DFT results

We ran DD-PBE0 on oxygen interstitial (O_i) in a-In-Ga-Zn-O with In:Ga:Zn = 5:1:6 (EF = E_CBM, μ = ½E(O2)) (remark: a learned potential made the glass; not checked against measurements, and a related check on crystals missed) and found that its formation energy spread (1σ) over sites at charge -2 is 0.30 eV.
We ran DD-PBE0 on F on O's site in amorphous Ga-Zn oxide (Ga:Zn = 1:1) (Fermi level at the conduction band minimum, against ½F2 and ½O2) (remark: a learned potential made the glass; not checked against measurements; some of its traps are shallow in r2SCAN, and may ionise in a larger cell) and found that its formation energy spread (1σ) over sites at charge -1 is 0.38 eV.
We ran HSE on the F-for-O substitution in amorphous Ga-Zn oxide with 1 Ga to every 2 Zn (Fermi level at the conduction-band minimum, relative to ½F2 and ½O2) (remark: a learned potential made the glass; not checked against measurements; some of its traps are shallow in r2SCAN, and may ionise in a larger cell) and found that its formation energy spread (1σ) over sites at charge -1 is 0.45 eV.
We ran r²SCAN on F on O's site in amorphous In-Ga-Zn oxide (In:Ga:Zn = 5:1:3) (Fermi level at the conduction band minimum, against ½F2 and ½O2) (remark: a learned potential made the glass; not checked against measurements; some sites trap no further electrons) and found that its formation energy spread (1σ) over sites at charge +1 is 0.39 eV.
We ran HSE on fluorine interstitial (F_i) in a-In-Ga-Zn-O with In:Ga:Zn = 1:2:1 (EF = E_CBM, μ = ½E(F2)) (remark: a learned potential made the glass; not checked against measurements) and found that its formation energy spread (1σ) over sites at charge -1 is 0.26 eV.
When interstitial H in amorphous In2O3 (in cells of 150 atoms) (EF = E_CBM, μ = ½E(H2)) is calculated with HISS (remark: a learned potential made the glass; not checked against measurements), the formation energy spread (1σ) over sites at charge +1 is 0.30 eV and the formation energy standard deviation across sites (charge -1, -1 state restricted to the hydride) is 0.44 eV.
When Cl on O's site in amorphous Ga-Zn oxide (Ga:Zn = 5:1) (Fermi level at the conduction band minimum, against ½Cl2 and ½O2) is calculated with HSE06 (relaxed in HSE06) (remark: a learned potential made the glass; not checked against measurements), the formation energy spread (1σ) over sites at charge +1 is 0.58 eV and the formation energy spread (1σ) over sites at charge -1 is 0.81 eV.
We ran HISS on oxygen interstitial (O_i) in a-In-Ga-Zn-O with In:Ga:Zn = 3:2:1 (EF = E_CBM, μ = ½E(O2)) (remark: a learned potential made the glass; not checked against measurements, and a related check on crystals missed) and found that its formation energy spread (1σ) over sites at charge -2 is 0.28 eV.
When oxygen vacancy in amorphous indium–scandium oxide (In:Sc atomic ratio 5:1) (EF = E_CBM, μ = ½E(O2)) is calculated with DD-PBE0 (remark: a learned potential made the glass; not checked against measurements), the formation energy spread (1σ) over sites at charge +2 is 0.71 eV.
We ran DD-PBE0 on the nitrogen-on-oxygen substitutional defect in amorphous indium-gallium-zinc oxide (In:Ga:Zn molar ratio of 1:1:4) (Fermi level at the conduction-band minimum, relative to ½N2 and ½O2) (remark: a learned potential made the glass; not checked against measurements, and a related check on crystals missed) and found that its formation energy spread (1σ) over sites at charge +1 is 0.39 eV.
We ran HSE06 (relaxed in HSE06) on interstitial H in amorphous In-Nb oxide (In:Nb = 5:1) (Fermi level at the conduction band minimum, against ½H2) (remark: a learned potential made the glass; not checked against measurements; single trapped electrons weren't searched, and may be lower in hybrids; some of its traps are shallow in r2SCAN, and may ionise in a larger cell) and found that its formation energy spread (1σ) over sites at charge -1 is 0.39 eV.
When the fluorine-on-oxygen substitutional defect in amorphous indium-gallium-zinc oxide (In:Ga:Zn molar ratio of 1:1:2) (Fermi level at the conduction-band minimum, relative to ½F2 and ½O2) is calculated with DD-PBE0 (remark: a learned potential made the glass; not checked against measurements), the formation energy spread (1σ) over sites at charge +1 is 0.30 eV.
We ran HISS on oxygen vacancy in 3:1:2 amorphous In-W-Zn oxide (In:W:Zn cation ratio) (EF = E_CBM, μ = ½E(O2)) (remark: a learned potential made the glass; not checked against measurements; single trapped electrons weren't searched, and may be lower in hybrids) and found that its formation energy spread (1σ) over sites at charge +2 is 0.55 eV.